Relaxed structures from a DFT study of these cases:
- solid Fe(C17H29)(C7H19Si2) (C17H29 has SMILES CC(C)(C)c1cc(C(C)(C)C)[c-](C(C)(C)C)c1, C7H19Si2 has SMILES C[Si](C)(C)[CH-][Si](C)(C)C); molecular crystal
- gaseous Fe(C17H29)(C7H19Si2) (C17H29 has SMILES CC(C)(C)c1cc(C(C)(C)C)[c-](C(C)(C)C)c1, C7H19Si2 has SMILES C[Si](C)(C)[CH-][Si](C)(C)C)

They can include metastable forms, forms that only their symmetry keeps from distorting, and reference structures, such as a clean host or a free molecule. Many lattices were held, and may come from another functional.

The crystal (Fe(C17H29)(C7H19Si2), net moment 16 μB), relaxed in rev-vdW-DF2 with the lattice free:
{"group": "P2_1/c", "cell": {"a": 9.749, "b": 14.642, "c": 18.579, "beta": 94.58}, "sites": [["C", "4e", 0.0159, 0.5609, 0.8393], ["C", "4e", 0.0311, 0.0943, 0.3389], ["C", "4e", 0.0474, 0.5198, 0.1914], ["C", "4e", 0.1232, 0.0736, 0.064], ["C", "4e", 0.1337, 0.537, 0.888], ["C", "4e", 0.1425, 0.0627, 0.3875], ["C", "4e", 0.145, 0.6676, 0.6428], ["C", "4e", 0.1583, 0.6105, 0.0103], ["C", "4e", 0.176, 0.7064, 0.9019], ["C", "4e", 0.1796, 0.5242, 0.2403], ["C", "4e", 0.1873, 0.0552, 0.7948], ["C", "4e", 0.1894, 0.6145, 0.2822], ["C", "4e", 0.1958, 0.229, 0.4127], ["C", "4e", 0.2081, 0.2087, 0.1842], ["C", "4e", 0.2099, 0.6111, 0.9339], ["C", "4e", 0.2474, 0.1301, 0.424], ["C", "4e", 0.2683, 0.1155, 0.5064], ["C", "4e", 0.2996, 0.0045, 0.2011], ["C", "4e", 0.3026, 0.5173, 0.1932], ["C", "4e", 0.3676, 0.6027, 0.9389], ["C", "4e", 0.3867, 0.1247, 0.39], ["C", "4e", 0.4073, 0.6161, 0.5755], ["C", "4e", 0.4261, 0.1352, 0.0945], ["C", "4e", 0.4268, 0.6861, 0.7291], ["Fe", "4e", 0.1658, 0.0015, 0.2759], ["H", "4e", 0.0117, 0.1656, 0.3253], ["H", "4e", 0.0217, 0.13, 0.671], ["H", "4e", 0.0275, 0.0521, 0.0872], ["H", "4e", 0.048, 0.6277, 0.0078], ["H", "4e", 0.0666, 0.7241, 0.904], ["H", "4e", 0.0808, 0.6283, 0.6022], ["H", "4e", 0.0877, 0.6728, 0.6916], ["H", "4e", 0.0959, 0.2399, 0.4352], ["H", "4e", 0.0986, 0.1343, 0.0302], ["H", "4e", 0.102, 0.0518, 0.8302], ["H", "4e", 0.1027, 0.6221, 0.3163], ["H", "4e", 0.1078, 0.2011, 0.2072], ["H", "4e", 0.1528, 0.0184, 0.0279], ["H", "4e", 0.1561, 0.7372, 0.6212], ["H", "4e", 0.1691, 0.1167, 0.531], ["H", "4e", 0.171, 0.5441, 0.0373], ["H", "4e", 0.1829, 0.122, 0.7675], ["H", "4e", 0.185, 0.2481, 0.3552], ["H", "4e", 0.1898, 0.6737, 0.2457], ["H", "4e", 0.2001, 0.234, 0.6454], ["H", "4e", 0.2018, 0.7114, 0.8453], ["H", "4e", 0.2146, 0.6623, 0.0443], ["H", "4e", 0.2364, 0.7414, 0.4333], ["H", "4e", 0.271, 0.2237, 0.94], ["H", "4e", 0.285, 0.052, 0.8291], ["H", "4e", 0.285, 0.2282, 0.2283], ["H", "4e", 0.2856, 0.6165, 0.3177], ["H", "4e", 0.3001, 0.0474, 0.6627], ["H", "4e", 0.302, 0.5742, 0.1544], ["H", "4e", 0.3197, 0.0509, 0.5213], ["H", "4e", 0.3329, 0.1709, 0.531], ["H", "4e", 0.3523, 0.5759, 0.532], ["H", "4e", 0.3725, 0.1419, 0.3321], ["H", "4e", 0.3825, 0.6913, 0.7817], ["H", "4e", 0.3979, 0.0216, 0.2329], ["H", "4e", 0.4002, 0.52, 0.2276], ["H", "4e", 0.4055, 0.187, 0.0519], ["H", "4e", 0.4058, 0.5425, 0.9694], ["H", "4e", 0.4065, 0.5996, 0.8847], ["H", "4e", 0.4123, 0.6873, 0.5561], ["H", "4e", 0.4134, 0.6632, 0.9667], ["H", "4e", 0.4344, 0.0569, 0.3949], ["H", "4e", 0.4367, 0.7439, 0.208], ["H", "4e", 0.4596, 0.1747, 0.416], ["H", "4e", 0.4686, 0.1576, 0.7609], ["H", "4e", 0.4762, 0.0767, 0.0702], ["H", "4e", 0.4862, 0.0902, 0.9173], ["H", "4e", 0.4998, 0.6653, 0.3641], ["Si", "4e", 0.2634, 0.1017, 0.1369], ["Si", "4e", 0.3192, 0.6125, 0.6627]]}

A free molecule (24 C, 1 Fe, 48 H and 2 Si atoms, net moment 4 μB), relaxed in rev-vdW-DF2:
75
pbc="F F F"
H 2.21 3.811 -3.302
H 0.586 4.069 -2.602
H 0.851 2.749 -3.769
H 1.639 3.967 -0.289
H 3.235 3.626 -0.991
H 2.548 2.52 0.226
H 2.928 0.587 -1.474
H 3.586 1.79 -2.616
H 2.258 0.719 -3.117
H -4.086 2.606 -0.457
H -4.833 2.058 1.067
H -4.524 0.896 -0.236
H -1.434 2.716 2.229
H -3.176 2.979 2.443
H -2.343 3.702 1.045
H -2.98 -0.59 1.434
H -3.562 0.568 2.654
H -1.813 0.303 2.433
H -4.189 -0.573 -3.362
H -2.945 0.686 -3.596
H -4.12 0.835 -2.271
H -4.01 -0.936 -0.302
H -2.655 -2.091 -0.27
H -3.951 -2.253 -1.482
H -2.484 -2.411 -3.226
H -0.983 -2.189 -2.292
H -1.327 -1.159 -3.709
H 1.177 1.887 2.189
H 2.025 1.706 3.744
H 0.365 1.094 3.561
H 4.2 -1.124 1.427
H 4.361 0.391 2.343
H 3.586 0.399 0.743
H 1.377 -1.628 4.641
H 2.959 -0.831 4.81
H 2.83 -2.386 3.951
H 0.272 -4.955 -0.39
H -0.785 -3.529 -0.51
H -0.564 -4.339 1.056
H 1.693 -1.995 -1.8
H 2.691 -3.451 -1.57
H 3.223 -1.891 -0.9
H 3.551 -3.466 1.807
H 2.883 -4.905 1.005
H 2.147 -4.304 2.511
H -0.24 2.898 0.447
H 0.084 0.065 -2.813
H -0.038 -1.672 2.012
C 1.304 3.302 -2.932
C 2.303 3.159 -0.637
C 2.662 1.298 -2.272
C -4.122 1.78 0.272
C -2.389 2.811 1.691
C -2.776 0.38 1.903
C -3.51 0.12 -2.838
C -3.333 -1.526 -0.93
C -1.779 -1.659 -2.84
C 1.657 2.347 -1.77
C -2.728 1.54 0.884
C -2.539 -0.668 -1.93
C 1.332 1.209 3.043
C 3.692 -0.178 1.676
C 2.329 -1.423 4.124
C -0.047 -4.036 0.13
C 2.34 -2.526 -1.083
C 2.614 -3.992 1.563
C -0.479 2.106 -0.256
C -0.288 0.591 -1.939
C 0.373 1.686 -1.308
C -1.664 1.301 -0.2
C -1.554 0.321 -1.287
C 0.837 -1.38 1.388
Si 2.026 -0.473 2.517
Si 1.435 -2.933 0.527
Fe 0.079 -0.104 0.073
